[rev-vdW-DF2] SiHCl3* dissociation to SiCl3* + H* on the (10-12) face of Si-terminated NbSi2 carrying 3.9 CH3O per nm², slab area 1.53 × 10⁻¹⁴ cm² per cell (remark: the saddle is mainly another motion than the bond's breaking): Si-H bond length in the transition state (breaking bond) = 1.53 Å, imaginary frequency of the transition state (magnitude, rigid slab) = 96 cm-1, q_Bader(ads) at the TS = -0.21 e, ZPE(TS) − ZPE(reactant state) = -0.04 eV
[rev-vdW-DF2] the reaction SiH3Cl* → SiH2Cl* + H* on Si-terminated C54-TiSi2(111) precovered with 4.4 CH3CH(CH3)O per nm², 1.36 nm² cell (remark: the layer has a lower arrangement that the search missed; the surface itself rearranges; counts from the reactant's rearranged layer; the top may be too high, as its layer is in a higher form than the reactant's; the search may have missed a lower arrangement of the layer): Si-H bond length in the transition state (breaking bond) = 2.05 Å, imaginary frequency of the transition state (magnitude, rigid slab) = 399 cm-1, q_Bader(ads) at the TS = -0.87 e, ZPE(TS) − ZPE(reactant state) = -0.08 eV
[rev-vdW-DF2] the reaction SiH3Cl* → SiH2Cl* + H* on Si-terminated NiSi2(111) precovered with 9.5 Cl per nm², 1.15 nm² cell (remark: the surface itself rearranges; the layer rearranges into a higher form than its reference, and a lower one may exist): Si-H bond length in the transition state (breaking bond) = 2.00 Å, imaginary frequency of the transition state (magnitude, rigid slab) = 997 cm-1, q_Bader(ads) at the TS = -0.17 e, ZPE(TS) − ZPE(reactant state) = -0.07 eV
[rev-vdW-DF2] reaction SiH2I2* → SiHI2* + H* on Si-terminated IrSi(011) (axes b < a < c) precovered with 2.5 CH2CHCH2 per nm², slab area 1.57 × 10⁻¹⁴ cm² per cell: Si-H bond length in the transition state (breaking bond) = 1.65 Å, imaginary frequency of the transition state (magnitude, rigid slab) = 35 cm-1, q_Bader(ads) at the TS = -0.02 e, ZPE(TS) − ZPE(reactant state) = -0.05 eV